DFT results

Tl₅CuY [P4/mmm] | HSE06 (remark: without LO-TO splitting) | maximum zone-center phonon frequency (no LO-TO splitting) 129 cm-1
Mg3Pd2Cu [P4/mmm] | PBEsol (remark: without LO-TO splitting) | maximum zone-center phonon frequency (no LO-TO splitting) 288 cm-1
Fe₂GaV [P4/mmm], cell parameters taken from VGaRu₂ | PBEsol (remark: doubtful; without LO-TO splitting) | maximum zone-center phonon frequency (no LO-TO splitting) 240 cm-1
MnEuSbF [Pmmn] | PET-OMat-S (machine-learned potential) (remark: doubtful: it relaxed to a cell whose proportions differ from the given one's by over 8%; without LO-TO splitting) | maximum zone-center phonon frequency (no LO-TO splitting) 230 cm-1